First-principles data

zinc-blende InP (F-43m), neutral O interstitial, 32-atom cell by DFT-PBEsol -> largest atomic shift in the host crystal 0.526 Å
Ti2HfCN2 (I4/mmm), H_i^0, 30-atom simulation cell by DFT-PBE -> largest atomic shift in the host crystal 0.221 Å